First-principles data

Calculations on the etch step (*O)3SiF + HCl(g) + NH3(g) → (*O)2SiClF + *OH + NH3(g) (HCl breaking the Si-O back bond, with NH3 as the proton's relay) on a-SiO$_{2}$ with 4.1 surface OH sites per nm² (at the Si atom initially bonded to one F (1.58 Å) and three O (1.60, 1.61, 1.63 Å), 1.63 Å bond cleaved, 1.45 nm² surface cell) with rev-vdW-DF2//r2SCAN+rVV10 (remark: not checked against measurements; one patch of a glass that a learned potential made; one site of one small amorphous model; the reference surface relaxed to a lower form; the surface is metastable, as it has a lower form) yield a ΔE (separated reactants → separated products) of -0.69 eV, a ΔE$_{rxn}$ (separated reactants → separated products, best site found) of -0.74 eV, a relative energy of the adsorbed product state (separated reactants = 0) of -1.67 eV and a desorption energy of the gas-phase product of 0.98 eV.